At the HSE06 ΔSCF on r²SCAN+rVV10 geometries level, a Si atom (in Cl4Si2; bonded to 3 Cl and Si) of reacted Si2Cl6 (split into Cl4Si2 (on O) and 2 × Cl (on Hf)) on hydroxyl-terminated monoclinic HfO₂ (-111) (terminal OH: 2.3 nm⁻², bridging OH: 2.3 nm⁻², H₂O: 2.3 nm⁻²) (coverage 0.76 per nm²) (remark: not checked against measurements; other products may be lower) shows a core-level Si 2p3/2 binding-energy shift (relative to Si bonded to 3 Cl and Si in gaseous Si2Cl6) of -1.76 eV.

At the HSE06 on r²SCAN geometries level, an O atom (bonded to 3 Ga at 1.84 to 1.93 Å) in amorphous 1:4:1 indium-gallium-zinc oxide (defect-free, quenched sample 8) (remark: such values missed their lab check; a learned potential made the glass) shows a quadrupole coupling C_Q of ¹⁷O of 5.97 MHz.

According to binary-encounter-Bethe (BEB) theory on G0W0 levels//ωB97X-D3(BJ), gaseous Mo(PF3)4 (name: tetrakis(trifluorophosphine)molybdenum) (remark: not checked against measurements) has an electron-impact ionization rate coefficient (Maxwellian electrons, kT = 2 eV) of 6.6e-16 m³/s, an electron-impact ionization rate coefficient (Maxwellian electrons, kT = 3 eV) of 4.6e-15 m³/s, an electron-impact ionization rate coefficient (Maxwellian electrons, kT = 5 eV) of 2.8e-14 m³/s and an electron-impact ionization rate coefficient (Maxwellian electrons, kT = 10 eV) of 1.6e-13 m³/s.

According to r²SCAN+rVV10, the reaction Se-Se + HF → Se-F + H-Se of one molecule with one Se-Se bond in a-As₂Se₃ (at one 2.35 Å bond picked for a low transition state, with the attacked Se bonded to 1 Se and 1 As, and the leaving Se to 1 Se and 1 As at an angle of 92° to the bond, in the product) (remark: a learned potential made the glass; the attacked bond doesn't fully break) has a distance from the attacked Se to the leaving Se of 2.75 Å, a distance from the attacked Se to the molecule's F of 1.90 Å, a distance from the molecule's F to the transferred H of 5.03 Å and a distance from the leaving Se to the transferred H of 1.48 Å.

At the HISS level, a vacancy on the Ga site near the interface of Al₂SiO₅ and GaN (0001) (3.5 Å into the GaN from interface 1, the Ga face, (0001), of GaN against Al2SiO5) (remark: one site in one model; a metastable level in HSE06; the defect moves or rebonds away from this site; includes a wider rearrangement of the stack; the same calculation in HSE06 missed its lab check) shows a transition level above valence band of GaN (+2/+1) of 2.42 eV.

According to r²SCAN with half a core hole, an O atom (of a hydroxyl; neighbours Ga at 1.98 Å (which has 5 O), Ga at 2.10 Å (5 O), In at 2.14 Å (6 O); H at 1.005 Å; 1.01 Å from the defect) at interstitial H (charge +1; as a hydroxyl; nearest metals Ga at 2.5 Å, Ga at 2.6 Å, In at 2.7 Å, In at 2.8 Å and In at 2.9 Å) in amorphous In-Ga-O with In:Ga = 2:1 (remark: such values missed their lab check; a learned potential made the glass) has a shift of the onset of the O K-edge absorption (relative to the same atom without the defect) of 1.74 eV and a shift of the centroid of the O K-edge absorption (relative to the same atom without the defect) of 1.56 eV.

According to PBEsol on HSE06 geometries, the point defect Mo_Ti in rutile TiO₂ [P4₂/mnm, no. 136] (charge -1, spin 3/2, about D2h symmetry, nucleus: Ti with 6 O at 1.90 to 2.01 Å, 2.95 Å from the atom with the most spin, mean of 2 alike) has a net spin on the atom (in its Voronoi cell) of 0.081 electrons.

At the r²SCAN on HSE06 geometries level, O on N's site next to a vacancy of B in BN [F-43m] (charge +1, spin 3/2, about C3v symmetry, nucleus: B with 4 N at 1.53 to 1.57 Å, 1.53 Å from the atom with the most spin, mean of 6 alike) (remark: a state with opposed spins is lower; not HSE06's ground state; in a test radical the isotropic part was over 25% off the all-electron value) shows an isotropic ¹¹B hyperfine coupling a of -8.28 MHz and an axial ¹¹B hyperfine coupling b (A∥ = a + 2b) of 1.00 MHz.